First-principles data

gaseous SeEt2 (name: diethylselenium) was studied in G0W0@ωB97X-D3(BJ)//ωB97X-D3(BJ), where its ionisation energy of occupied level 1, counted from the highest, degenerate levels grouped equals 8.2 eV, its ionisation energy of occupied level 2, counted from the highest, degenerate levels grouped equals 10.5 eV, its ionisation energy of occupied level 3, counted from the highest, degenerate levels grouped equals 11.4 eV, its ionisation energy of occupied level 4, counted from the highest, degenerate levels grouped equals 12.8 eV, its ionisation energy of occupied level 5, counted from the highest, degenerate levels grouped equals 13.1 eV and its ionisation energy of occupied level 6, counted from the highest, degenerate levels grouped equals 13.5 eV.
Within r²SCAN, N on S's site next to Re on Mo's site in 2H-MoS2 [P63/mmc] (2H polytype, at the measured lattice, charge 0, Cs symmetry, local vibrational mode: the 3rd highest of 4) is found to have a fraction of the mode's kinetic energy localized on the defect's N atom of 0.93, a fractional contribution to the mode kinetic energy from a Mo neighbour 2.03 Å away from the N of the defect of 0.02 and a vibration angle of the defect's N atom with respect to the c-axis of 88 deg.
Within transition-state theory on RPBE//r2SCAN+rVV10, the etch step F2(g) → F (on a further Si and a further Ge) + F (on the site's own Ge), with the surface's Si-Ge parted (the first reaction of F2 near the Ge-Ge back bond of (*Ge)GeF3; once the site has reacted with 2 F2) on F-terminated Si₀.₅Ge₀.₅(100)-(2×1) surface with one F per dimer atom (in-plane supercell area: 1.22 nm2) (remark: r2SCAN+rVV10 missed its lab check on barriers; a lower path may exist; another bond may react more easily; one random arrangement of the alloy; the saddle may be that of another motion) is found to have a log10 of the rate per empty site in s⁻¹ for gas-phase reactant at 1 Torr crossing the barrier at 25 °C of -1.6, a log10 of the rate per empty site in s⁻¹ for gas-phase reactant at 1 Torr crossing the barrier at 250 °C of 0.6 and a log10 of the rate per empty site in s⁻¹ for gas-phase reactant at 1 Torr crossing the barrier at 600 °C of 1.9.
Within PBEsol on HSE06 geometries, a substitutional Zr atom in diamond (C) (charge +1, spin 1/2, about Cs symmetry, nucleus: Zr with 12 C at 1.90 to 2.65 Å, part of the defect, 1.9 Å from the atom with the most spin) (remark: the isotropic part is numerically unsure by about 3 MHz; the isotropic part lacks core polarization) is found to have a ⁹¹Zr isotropic hyperfine coupling constant of 29.2 MHz.
[Ce(CH₃O₃S)(H₂O)₈]2+ (solvent: water) (tricapped trigonal prismatic, doublet, ligand bound by 1 sulfuryl O; ligand, in any protonation state: methanesulfonate) was studied in B3LYP-D4/C-PCM with no outer waters, where its Ce–O bond length to the sulfuryl donor equals 2.572 Å, its distance from Ce to the nearest coordinated water oxygen equals 2.587 Å and its max. cerium–water bond length r(Ce–Ow) equals 2.617 Å.
Vacancy-mediated migration of vanadium in Ni₃Si [Pm3̄m] (on the Ni sublattice, in a pair with one Ni vacancy) was studied in r²SCAN, where its QTAIM (Bader) net atomic charge of V at the saddle point equals 1.09 e, its magnetic moment of V at the transition state equals 1.08 μ_B, its transition-state relaxation volume equals 3.0 Å³, its d_min(V-Ni) at the TS equals 2.42 Å and its d_min(V-Si) at the TS equals 2.49 Å.
C in-diffusion at Al/Ru-terminated RuAl(110) (1.3 C/nm², most stable site at depth ≤ 2.15 Å → most stable site at 2.15–4.3 Å depth) was studied in rev-vdW-DF2 (remark: not checked against measurements), where its overall ΔE‡ (no ZPE correction) equals 1.68 eV, its ΔZPE‡ equals -0.02 eV and its rate prefactor ν at 300 °C equals 8.5e+12 s⁻¹.
Within HSE, the C–vacancy complex (C_Al–Vac_O) in alpha-Al₂O₃ (net magnetization 2 μB (q = -1), 1 μB (q = -2)) (remark: the same atoms are lower as another defect; it has rearranged away from the named sites) is found to have a mass-weighted structural difference ΔQ = (Σ mi ΔR_i²)^½ between charge states -1 and -2 of 1.53 amu^½ Å and a maximum displacement of any atom between the q = -1 and q = -2 geometries of 0.26 Å.
The reaction H(g) → H(surface) on H adsorbed on clean cubic TaN(100), coverage 20.8 nm⁻² (in-plane supercell area: 0.77 nm2) was studied in rev-vdW-DF2//r2SCAN+rVV10 (remark: not checked against measurements; a rebuilt layer, which a real surface needn't reach; r2SCAN+rVV10's magnetism here may be an artefact; the slab may be too thin; the starting surface has a lower form), where its mean energy change of the reaction on going from zero to this coverage equals -2.80 eV.
a coherent periodic TiO₂/GeO₂ multilayer in the anatase structure with (100)-oriented layers (3/1 cation-layer stacking, stress-free) was studied in GGA-PBEsol (remark: not checked against measurements), where its energy relative to 0.75 anatase TiO2 + 0.25 rutile GeO2 equals 69.8 meV per formula unit.
The etch step (*O)SiF3 + HF(g) → *OH + SiF4(g) (HF breaking the last Si-O back bond; once the site has reacted with 3 HF) on bare α-quartz SiO₂(0001) reconstructed into surface Si–O–Si bridges (lateral cell size: 1.44 nm²) was studied in RPBE//r2SCAN+rVV10 (remark: not checked against measurements), where its adsorption energy ΔE_ads of the unreacted species (more negative = more strongly bound) equals 0.09 eV, its reaction energy ΔEr (free reactants → free products) equals -0.56 eV, its E(separated products) − E(separated reactants) at the best site found equals -0.59 eV, its reaction energy ΔEr (free reactants to adsorbed products, desorption excluded) equals -0.45 eV and its E_des of the gaseous product equals -0.11 eV.
A Zn atom (neighbours O at 1.95, 2.00 and 2.32 Å; H at 1.56 Å; nearest metal Zn at 2.77 Å; 1.56 Å from the defect) at an O vacancy holding one H (charge -1; as H on metal; the missing O was bonded to 1 Ga and 2 Zn; nearest metals Zn at 1.5 Å, Ga at 1.6 Å, Zn at 1.9 Å, Ga at 3.2 Å and Zn at 3.2 Å) in amorphous Ga-Zn oxide (Ga:Zn = 1:2) was studied in r²SCAN (remark: not checked against measurements; a learned potential made the glass; metals trap two of the electrons, and in HSE06 such forms are almost never as stable as charge +1; without the cell's charged background, about 0.2 eV higher per unit of positive charge; with the core hole its sign may differ), where its initial-state Zn 1s core-level shift (CLS) from the mean Zn binding energy in the defect-free film equals 0.27 eV and its initial-state ΔBE(Zn 1s) vs. the same atom without the defect equals 0.28 eV.
rock salt ZrP was studied in r2SCAN with spin–orbit coupling + Boltzmann transport (remark: the same calculation in r2SCAN missed its lab check), where its phonon contribution to the electrical resistivity at 295 K equals 27.8 uOhm cm and its phonon contribution to the electrical resistivity at 373 K equals 35.5 uOhm cm.
An O atom (bonded to 2 Ga and 1 Zn; 2.53 Å from the defect) at interstitial H (charge +1; as a hydroxyl; nearest metals Ga at 2.3 Å, Zn at 2.3 Å, Ga at 2.6 Å, Ga at 2.7 Å and Ga at 2.8 Å) in a-Ga-Zn-O (cation ratio Ga:Zn = 5:1) was studied in r²SCAN (remark: not checked against measurements; a learned potential made the glass; includes a lasting rearrangement of the glass; without the cell's charged background, about 0.2 eV higher per unit of positive charge; with the core hole its sign may differ), where its initial-state O 1s core-level shift (CLS) from the mean O binding energy in the defect-free film equals -0.10 eV and its initial-state ΔBE(O 1s) vs. the same atom without the defect equals 0.06 eV.
Within r2SCAN+rVV10, a 2-atom Pd cluster on monolayer MoSe2 (lowest flat-lying form) is found to have a closest Pd···Pd contact within the cluster of 3.13 Å, a shortest adsorbate–Se(surface) distance of 2.39 Å, a net Bader charge of the cluster of 0.11 e, a net Hirshfeld spin moment of the cluster of 0.0 μ_B and an adhesion energy from a single-point free-cluster reference at the supported geometry (positive if bound) of 4.29 eV.
Within optB88-vdW on rev-vdW-DF2 geometries, an ordered monolayer of the phosphonic acid C11H23O3P (R-PO(OH)2 → RPO3H* + H*, R = undec-10-enyl, H* on a surface anion) on clean rutile TiO₂(110) (2.61 molecules per square nanometre, with 1 in the computational cell) (remark: not checked against measurements; sensitive to the slab's thickness) is found to have a reaction energy per molecule relative to the uncoated surface and gas-phase molecules (negative = favorable) of -3.87 eV.